Q: What does harmonic transition-state theory on optB88-vdW//rev-vdW-DF2 give for Ti(CH2)Cl3* dissociation to TiCl3* and CH2* on the silicon-terminated (021) surface of C49-phase TiSi2 (a < c < b setting) (remark: the same calculation in rev-vdW-DF2 missed its lab check on barriers; the surface itself rearranges)?
A: The log10 of the reverse rate constant in s⁻¹ at 300 °C, per site at unit coverages is 6.6.

Q: What does TASK on r²SCAN+rVV10 geometries give for N-doped 2H-WSe2 (P63/mmc) with 1.56% of Se sites substituted (5.0×10²⁰ cm⁻³) (layered crystal in bulk form, neutral dopant superlattice, r2SCAN+rVV10 cell parameters of the undoped host, SOC excluded) (remark: not checked against measurements; its carriers are neither clearly free nor bound; the valence band edge is ill-defined)?
A: The ΔE on doping, lowest split VBM level (minority spin) is -0.450 eV, the spectral weight of the lowest-lying minority-spin level derived from the valence-band edge is 26 %, the change in energy with doping of the next-to-lowest level split from the top of the valence band, for minority spin is 0.250 eV and the minority-spin spectral weight carried by the second-lowest level arising from the splitting of the valence band maximum (VBM) is 71 %.

Q: What does r²SCAN + T-matrix and Boltzmann transport give for a Ni dopant on an Al site (Ni(Al)) in sapphire (Al2O3) (q = -1, S = 2/2, n_def = 1×10²⁰ cm⁻³, without phonon–carrier scattering, orientational average) (remark: this method missed its lab check on dopants that give free carriers; the defect's scattering is probably a little low; leaves out scattering by the defect's spin or reorientation)?
A: The lattice thermal conductivity suppression (1 − κL/κL,0) at room temperature is 15 % and the increase in thermal resistivity at room temperature is 4.3 m K/kW.

Task: estimate the r²SCAN+rVV10 result for an MFM capacitor at 0 V (ferroelectric: tetragonal P4mm BaTiO3 (001), both electrodes: Rh (001)) (17 cation planes thick, ending in TiO2, fcc Rh strained to fit the film, abrupt single-domain model) (remark: this method missed its lab check; carriers spilled into the film in r2SCAN+rVV10, so barriers and fields reflect a pinned band edge, not the interface; includes any change in the interface's bonding).
Answer: electron barrier with polarization pointing away from the electrode minus that with it pointing toward the electrode 0.65 eV, n-type SBH difference between polarization states (away from minus toward the electrode, scaled to large film thickness) 0.89 eV and effective charge-screening length l_eff 0.115 Å

Task: estimate the r2SCAN result for an O atom (bonded to 3 In and 1 Zn; 3.55 Å from the defect) at interstitial H (charge -1; as a hydroxyl; nearest metals In at 2.6 Å, In at 2.6 Å, In at 2.6 Å, In at 2.7 Å and In at 3.4 Å) in amorphous phase of In-Ga-Zn-O with 10:1:1 cation stoichiometry (remark: not checked against measurements; a learned potential made the glass; it may ionize in a larger cell; metals trap two of the electrons, and in HSE06 such forms are almost never as stable as charge +1; without the cell's charged background, about 0.2 eV higher per unit of positive charge; with the core hole its sign may differ).
Answer: initial-state O 1s binding energy relative to the average for oxygen in the defect-free film -0.41 eV and defect-induced initial-state shift in the O 1s binding energy of the same atom -0.01 eV

Q: What does BEEF-vdW on rescaled rev-vdW-DF2 geometries give for one C atom filling a single Co vacancy 2.1 Å beneath the Al/Co-terminated (110) facet of CoAl (C displaced from the lattice site after relaxation) (remark: the same calculation in rev-vdW-DF2 missed its lab check on pure metals)?
A: The substitutional defect formation energy E_f (μ_C from gas-phase CH4 minus 2 H2, μ_Co from the ferromagnetic elemental solid) is 3.87 eV and the energy of segregation from the corresponding site 4.1 Å deep to this site (negative if favorable) is -1.53 eV.

Task: estimate the r²SCAN+rVV10 result for antipolar orthorhombic (Pbca) HfO2 where Sn occupies 3.12% of the cation sites and uncompensated vacancies occupy 1.56% of the O sites (cell and ions relaxed to zero stress, single Hf31SnO63 SQS cell) (remark: not checked against measurements).
Answer: energy difference from the polar Pca2_1 phase, E − E(Pca2_1) -14.0 meV per formula unit

Task: estimate the PBEsol on r²SCAN+rVV10 geometries result for an isolated HfO2(111) slab of 5 cation planes built from the cubic P-43m phase (44 Å² surface cell, 4 H2O added to each of the top and bottom faces) (remark: not checked against measurements; the film left that phase as it relaxed, and what it became depends on the search).
Answer: surface excess energy per unit area relative to the parent crystal and gaseous H2O at 0 K, averaged over both sides -0.478 J/m2 and E_rel w.r.t. monoclinic P21/c bulk and H2O(g) at 0 K 23.3 meV per cation

Task: estimate the HSE06 on r²SCAN geometries result for an O atom (bonded to 1 In and 2 Ga; 3.42 Å from the defect) at an O vacancy holding two H (charge 0; as two H on metals; the missing O was bonded to 2 Ga and 1 Zn; nearest metals Zn at 1.7 Å, Ga at 2.0 Å, Ga at 2.7 Å, Zn at 2.8 Å and Zn at 3.5 Å) in low-density a-InGaZnO4 model with ρ = 5.24 g·cm⁻³ (remark: such values missed their lab check; a learned potential made the glass; includes a lasting rearrangement of the glass).
Answer: C_Q(¹⁷O) 5.99 MHz

Task: estimate the r²SCAN on r²SCAN+rVV10 geometries result for an O atom (in C7H11HfO2; bonded to C and Hf; accepting an H bond from O) of the adsorbed product of the step O-Hf(MeCp)2(OMe)* + H2O → O-Hf(MeCp)(OH)(OMe)* + MeCpH (earlier: Hf(MeCp)2Me(OMe) binds at O-H and loses Me as CH4) on α-cristobalite SiO2(101) with 4.9 single silanols per nm² (coverage 0.61 per nm²) (remark: the product may have lower forms).
Answer: Q_Bader of O (ground state) -1.22 e, Bader charge on core-ionised O, counting the hole's positive charge -0.70 e and increase in the adsorbate's Bader electron population with the core hole (an overestimate of the charge transfer) 0.12

Task: estimate the detailed balance with unit sticking on r²SCAN+rVV10//rev-vdW-DF2 result for CH2NH adsorbed on N-terminated ε-TaN(10-11) (remark: the same calculation in rev-vdW-DF2 missed its lab check on binding energies).
Answer: desorption rate constant at 200 °C, log10(k/s⁻¹) -20.4, desorption rate constant at 300 °C, log10(k/s⁻¹) -13.8 and desorption rate constant at 400 °C, log10(k/s⁻¹) -9.1

Q: What does LAK + defect scattering theory give for Ir at a substitutional site (Ir(Rh)) in Rh (Fm-3m) (remark: spin-orbit coupling would change it)?
A: The Δρ0/c in the dilute limit is 0.206 μΩ cm per at.%.

Q: What does PBEsol ΔSCF on r²SCAN+rVV10 geometries give for a C atom (bonded to 3 H and C; one of 2 alike) of intact adsorbed ZnEt2 on bare MgO(100) (coverage 0.71 per nm²) (remark: its lab check passed, but had no case like this)?
A: The binding energy Eb of the carbon 1s level with respect to the vacuum level of the surface without adsorbates (calibrated to one measured line) is 289.05 eV.

Task: estimate the r2SCAN result for InGaZnO4 (R3m) with Nb on 6.25% of the Zn sites (7.7×10²⁰ cm⁻³) (crystal with Ga and Zn in separate layers, periodic array of neutral dopants, at the undoped r2SCAN lattice, no spin-orbit coupling) (remark: not checked against measurements; dopant states pin the Fermi level, so the carrier count is an estimate).
Answer: mean energy of the second-lowest majority-spin Nb d level in the conduction band (above the valence band edge) 4.95 eV, bottom of the second-lowest majority-spin Nb d level in the conduction band (above the valence band edge) 4.89 eV, top of the second-lowest majority-spin Nb d level in the conduction band (above the valence band edge) 5.01 eV, filling of the second-lowest majority-spin Nb d level in the conduction band 0.0 % and share on Nb of the second-lowest majority-spin Nb d level in the conduction band 55 %

Q: What does HSE06 give for a Nb dopant on a Si site (Nb(Si)) in β-Si3N4 (total magnetization (μB): 0 for q = +1, 1 for q = 0) (remark: such values missed their lab check)?
A: The emission bandwidth at 0 K for electron capture by a center of charge +1 is 0.54 eV and the 0 K emission peak width (FWHM) for capture of a VBM hole by the 0 charge state is 0.54 eV.

Q: What does harmonic transition-state theory on optB88-vdW//rev-vdW-DF2 give for the dissociation of adsorbed SiHI into adsorbed SiH and I on the Co/Si-terminated CoSi(100) surface (remark: the same calculation in rev-vdW-DF2 missed its lab check on barriers)?
A: The log10 of the reverse rate constant in s⁻¹ at 300 °C, per site at unit coverages is 11.7.

Q: What does r²SCAN on r²SCAN+rVV10 geometries give for a surface Ge atom (bonded to H and 2 Ge, and to Hf of the adsorbate; 0.2 Å above the adsorbate-free surface's top heavy atom) beside reacted Hf(OMe)4 (inserted into a surface Ge-Si bond) on H:Si0.5Ge0.5(100)-(2×1) with both atoms of every dimer singly H-terminated (coverage 0.82 × 10¹⁴ cm⁻²) (remark: one random arrangement of the alloy; other products may be lower)?
A: The Q_Bader of Ge (ground state) is -0.03 e and the Bader charge on core-ionised Ge, counting the hole's positive charge is -0.17 e.

Task: estimate the r2SCAN result for He on an interstitial site at the deformation-type I2 stacking fault on (0001) in Zr (P63/mmc).
Answer: dNN(He), lowest-energy fault site 2.188 Å, nearest-neighbor distance of He far from the fault 2.031 Å and ΔV_rel at a site remote from the fault plane 7.5 Å^3

Task: estimate the B3LYP-D4/C-PCM result for the first transition state in the aqueous cleavage of the Sn-O bond of Sn(OH)3-OGa(OH)2(H2O) (a cluster model of an oxide of In, Ga, Zn or Sn, such as IGZO or ITO) by F⁻ (3 further explicit waters, etchant at 1 mol/L, a path on which the metal first binds the new group; at this point: Sn-F forms and H transfer).
Answer: d(Sn–O) for the bond to the leaving group 2.153 Å, imaginary frequency magnitude 69 cm^-1, incipient Sn–F bond length 2.978 Å and ∠(forming bond, bond to LG) 87 degrees

Task: estimate the transition-state theory on r²SCAN+rVV10 result for the reaction butanal → C4H7O* + H* (by C-H scission) on amorphous MoO3 with 4.1 × 10¹⁴ OH/cm² (model of Mo native oxide) (cell footprint 1.46 nm², gas pressure set to 10 Pa) (remark: this method missed its lab check on sticking probabilities; from a constrained structure, not a true saddle; its electronic state is in doubt; one patch of a glass that a learned potential made; with estimated vibrations).
Answer: log10 of the first-order pre-exponential factor for reaction of the adsorbed species in s⁻¹ at 250 °C 11.8 and lg(k/s⁻¹) for the reaction starting from the adsorbed state, 250 °C -9.4

Task: estimate the harmonic transition-state theory on rev-vdW-DF2 result for the elementary step AlBrI3* + * → AlBrI2* + I* on Al3Ta(110) with Al termination (remark: this method missed its lab check on barriers; an earlier saddle may be higher).
Answer: log10 of the reverse rate constant in s⁻¹ at 300 °C, per site at unit coverages 5.6

Q: What does ωB97X-D3(BJ) give for gaseous Me2O⁺ (doublet, cation of: dimethyl ether)?
A: The Hirshfeld partial charge of each CH3 moiety is 0.44 e, the O partial atomic charge (Hirshfeld) is 0.12 e, the sum of Hirshfeld atomic spin populations within each CH3 group is 0.18 and the Hirshfeld spin on O is 0.64.

Task: estimate the r²SCAN-D4//ωB97X-D3(BJ) result for the gas-phase ion-pair formation e⁻ + HfF4(SMe2) → HfF3(SMe2)⁺ + F⁻ + e⁻ (remark: not checked against measurements).
Answer: reaction threshold energy from thermochemistry at 0 K 9.35 eV

Task: estimate the HSE06 result for (O2)_i in amorphous In–Ga–Zn–O (In:Ga:Zn = 5:1:6) (at a site beside a void where it rests at charge 0 as a triplet O2 molecule, with O bonded to In at 2.64 Å, and O bonded to Zn at 2.29 Å, Zn at 2.38 Å, Fermi level at the conduction band minimum, against O2 gas) (remark: a learned potential made the glass; not checked against measurements, and a related check on crystals missed; without dispersion; one site in one model; includes a lasting rearrangement of the glass).
Answer: E^f (q = -1) 0.75 eV and E^f (q = -2) -0.08 eV